DFT results

With vdW-DF3-opt1, we obtain for the (110) surface of PtCuAl in F-43m (6.1 Å film) (remark: doubtful: it includes the strain energy of another functional's geometry) a surface energy of 1.39 J/m².